Simulation summary

Calculations on orthorhombic NbGe (space group No. 71) with MS2 yield a density of states within about 0.2 eV of the Fermi level of 0.276 states/eV per atom and a mean Fermi velocity of 3.397 10⁵ m/s.